Calculated properties

Rh5InAl4 in P4/mmm; r2SCAN+SOC; density of states within about 0.2 eV of the Fermi energy: 0.263 states/eV per atom
Ta$_2$PtAl$_3$ in R-3m, on the lattice of Ta2CoAl3; r2SCAN meta-GGA; density of states within about 0.2 eV of the Fermi energy: 0.376 states/eV per atom; Drude plasma energy ħω_p averaged over directions: 4.084 eV; intraband plasma frequency ω$_p$ (E ∥ ab): 3.924 eV; Drude plasma energy ħω_p along the c axis: 4.387 eV; ρ$_{0λ}$ averaged over transport directions: 15.86 10⁻¹⁶ Ω m²; ρ$_{0λ}$ within the basal plane: 16.79 10⁻¹⁶ Ω m²
ScPdCuGe$_2$ in I-4m2; HSE03; density of states within about 0.2 eV of the Fermi energy: 0.294 states/eV per atom
Ti$_2$Rh$_4$SiGe in Cmmm, +1.5% biaxial strain in the (001) plane, other dimensions held; HSE06 hybrid DFT; density of states within about 0.2 eV of the Fermi energy: 0.111 states/eV per atom; energy relative to the unstrained structure: 10.96 meV atom⁻¹; half-trace of the in-plane stress tensor (compression negative): 8.262 GPa
HfTi$_2$Au$_2$NiAl$_3$ in Amm2; DFT (PBEsol); density of states within about 0.2 eV of the Fermi energy: 0.519 states/eV per atom; Voigt–Reuss–Hill shear modulus: 59.20 GPa; Young's modulus (Voigt–Reuss–Hill average): 156.8 GPa; isotropic Poisson ratio (VRH): 0.325; longitudinal wave velocity of the polycrystalline aggregate: 4.968 km/s; polycrystalline transverse sound velocity: 2.531 km/s
La4AsPBr4 in C2/m; rev-vdW-DF2; density of states within about 0.2 eV of the Fermi energy: 0.312 states/eV per atom
MgSc$_3$O in Pmmm; rVV10; density of states within about 0.2 eV of the Fermi energy: 0.758 states/eV per atom
W$_2$PtPd$_3$ in Pmm2; BLYP; density of states within about 0.2 eV of the Fermi energy: 0.635 states/eV per atom
LaBr$_2$ in R3m; rVV10 (remark: doubtful: the average over energy may be far from the value at the Fermi level itself, and can even change the other way); density of states within about 0.2 eV of the Fermi energy: 1.517 states/eV per atom
Pd$_3$Al in Pm-3m; mBEEF; density of states within about 0.2 eV of the Fermi energy: 0.766 states/eV per atom; ⟨v$_F$⟩: 3.691 10⁵ m/s
Ti$_2$Mn$_3$Fe in R-3m; r2SCAN meta-GGA (remark: doubtful); density of states within about 0.2 eV of the Fermi energy: 0.521 states/eV per atom; spin polarization near E$_F$: 49.55 %; largest on-site spin moment: 2.216 Bohr magnetons
Nb2PdSi2 in Immm; MS1; density of states within about 0.2 eV of the Fermi energy: 0.303 states/eV per atom
Co$_2$Sn$_3$ in P-3m1, on the lattice of Co2In3; HISS; density of states within about 0.2 eV of the Fermi energy: 0.329 states/eV per atom
Ca$_3$GaO in Pm-3m, +1.6% biaxial strain in the (001) plane, other dimensions held; DFT-LDA; density of states within about 0.2 eV of the Fermi energy: 0.765 states/eV per atom; energy relative to the unstrained structure: 3.799 meV atom⁻¹; half-trace of the in-plane stress tensor (compression negative): 2.083 GPa
CoV in Pm-3m; vdW-DF2; density of states within about 0.2 eV of the Fermi energy: 1.030 states/eV per atom; ⟨v$_F$⟩: 2.568 10⁵ m/s; spin polarization near E$_F$: 67.52 %; largest on-site spin moment: 1.239 Bohr magnetons
CoTeI in Pmmn, +2.4% uniaxial strain along [100]; OFR2; density of states within about 0.2 eV of the Fermi energy: 0.402 states/eV per atom
NbWTiC$_3$ in Amm2; HISS; density of states within about 0.2 eV of the Fermi energy: 0.357 states/eV per atom
Sr2BeAs2 in Cmc21, on the lattice of Sr2BeP2; revTPSS; density of states within about 0.2 eV of the Fermi energy: 0.095 states/eV per atom
MgHfAg2 in Fm-3m; SCAN+rVV10; density of states within about 0.2 eV of the Fermi energy: 0.441 states/eV per atom; ⟨v$_F$⟩: 6.077 10⁵ m/s
InAl$_2$AsBi$_2$ in P3m1, on the lattice of InAl2AsSb2; MS1; density of states within about 0.2 eV of the Fermi energy: 0.047 states/eV per atom
TiIn$_6$ in Fm-3m; r2SCAN meta-GGA; density of states within about 0.2 eV of the Fermi energy: 0.609 states/eV per atom
orthorhombic OsB$_2$; DFT (PBEsol); density of states within about 0.2 eV of the Fermi energy: 0.205 states/eV per atom; Drude plasma energy ħω_p averaged over directions: 4.561 eV; ρ$_{0λ}$ averaged over transport directions: 15.20 10⁻¹⁶ Ω m²
TaNi$_2$Si$_2$ in I4/mmm, on the lattice of HfNi2Si2; HSEsol; density of states within about 0.2 eV of the Fermi energy: 0.287 states/eV per atom
tetragonal PdBaSiGe2 in I4mm, +3% biaxial (100) strain at constant perpendicular cell length; r2SCAN+SOC; density of states within about 0.2 eV of the Fermi energy: 0.398 states/eV per atom; energy relative to the unstrained structure: 19.30 meV atom⁻¹; half-trace of the in-plane stress tensor (compression negative): 4.498 GPa
TaZr$_3$ in Pmm2; rVV10; density of states within about 0.2 eV of the Fermi energy: 1.126 states/eV per atom; ⟨v$_F$⟩: 3.398 10⁵ m/s
Ti4GeSi in I422; HSE12; density of states within about 0.2 eV of the Fermi energy: 0.328 states/eV per atom
Cd$_4$SSe$_2$Te in P4mm; DFT-LDA; density of states within about 0.2 eV of the Fermi energy: 0.251 states/eV per atom
Mo$_2$Zn in P-3m1, on the lattice of Mo2Al; DFT-LDA; density of states within about 0.2 eV of the Fermi energy: 0.377 states/eV per atom; ⟨v$_F$⟩: 6.027 10⁵ m/s
Ag$_5$Al in P4/mmm, +0.75% uniaxial strain along [100]; r2SCAN+rVV10; density of states within about 0.2 eV of the Fermi energy: 0.274 states/eV per atom
Ti$_2$V$_3$C$_4$ in C2/m, at 12 GPa; r2SCAN meta-GGA; density of states within about 0.2 eV of the Fermi energy: 0.391 states/eV per atom
Li2Hg2PSb in R3m, -1.5% uniaxial strain along [1-100], other dimensions held; r2SCAN meta-GGA; density of states within about 0.2 eV of the Fermi energy: 0.063 states/eV per atom; energy relative to the unstrained structure: 1.235 meV atom⁻¹; σ (uniaxial, tension positive): -1.219 GPa
AgCuSn in Amm2; HISS; density of states within about 0.2 eV of the Fermi energy: 0.257 states/eV per atom; ⟨v$_F$⟩: 11.84 10⁵ m/s